Computed values

GGA-PBEsol gives Pd$_9$Ni$_2$MgTe$_2$ [#123] a ΔE$_f$ of -0.25 eV per atom.
r2SCAN+rVV10 gives Pb$_5$Po$_2$S$_3$ [#166] a mean atomic volume of 30.3 Å^3/atom.